V₄Mo [R3̄m, no. 166] (pressure: 12 GPa) was studied in PBEsol, where its volume equals 12.7 Å³/atom.

Within TM, layered hexagonal MgMoN₂ (uniaxial strain ∥ [0001]: -1%) is found to have a calculated smallest direct gap of 1.639 eV.

Within HSE06, MnRh2Ti [Fm-3m] is found to have a net moment of 1.25 μB/atom.

Within r2SCAN, TaSb₂ [P4/nmm, no. 129] is found to have a resistivity times mean free path, ρλ (along c) of 30.17 10⁻¹⁶ Ω m².